Simulation summary

crystal  symmetry  case  theory  remark  stored energy of the relaxed damage [eV]
GaN (gallium(III) nitride)  P6₃mc, hexagonal  N PKA, hexagonal wurtzite lattice, struck atom bound to 4 gallium atoms, cell of 192 atoms at 0 K, a single 17.2 eV recoil in the [-1 0.57 0.43 0.55] direction, 33° from heading straight for a bonded atom, initial line of flight missing the gallium atom 1.6 Å ahead by 1.1 Å  RPBE on r2SCAN geometries  not checked against measurements  7.74
BN (boron nitride)  F4̄3m, cubic  N PKA, PKA coordinated by 4 B, 184-atom supercell, 0 K, recoil about 3° off [110] and 33° from the direction to a bonded neighbor, impact parameter 0.1 Å with the N atom 2.5 Å ahead, single trajectory, PKA energy 29.7 eV  HSE06 on r2SCAN geometries  not checked against measurements  14.46
AlAs (aluminum arsenide)  F4̄3m, cubic  Al PKA, one simulation of a primary knock-on atom with 4 bonds to arsenic, 0 K cell of 144 atoms, launched with 24.8 eV roughly 3° off [111] and 3° from head-on toward a bonded neighbor, launch line passing 0.1 Å from the arsenic atom 2.5 Å ahead  r²SCAN  not checked against measurements  11.23
AlN  P63mc  recoiling Al atom, wurtzite structure, bonded to 4 N, 192-atom cell at 0 K, kicked along [-0.73 1 -0.27 -0.28], 43° from pointing at a bonded neighbour, on a line that passes 1.0 Å from the N atom 3.5 Å ahead, one trajectory after a recoil of 88.7 eV  r²SCAN  not checked against measurements  7.54